Crystal	Space group	System	Functional	Calculated VBM–CBM gap [eV]	experiment
Zr2Mo3Si4	P21/c	(010) surface, 13.4 Å film	HSE06	0.0	-
MoAl2(001) surface	No. 63	7.3 Å film	HISS	0.0	bulk MoAl2 (phase not stated): band gap 0 eV (metallic, no gap)
NaLi3H12Si8O24	P1	-	r2SCAN+D3(BJ)	6.0	-
Pt2Cu	-	slab cut parallel to the (0001) plane, about 13 Å thick	HSE12s	0.0	-
AgInBi(110) surface	No. 216	4.8 Å film	HSE06	0.0	-
ordered Hg0.5Zn0.5Se0.5Te0.5(11-20) surface	No. 156	10.7 Å film	HSE06	1.5	-
Ba3ScAlBi4	Cm	-	HSE06	0.5	-
Y6SbTe3S2	C2/m	-	PBEsol	0.0	-
NaO2Br(010) surface	No. 14	17.0 Å film	PBEsol	1.8	-
Hf4RuRh3	I4/mmm	(100) surface, 6.8 Å film	HSE06	0.0	-
InGa3P3Sb	P3m1	(11-20) surface, 10.1 Å film	HSE06	1.5	-
barium zincate(100) surface	No. 62	14.9 Å film	PBEsol	1.3	-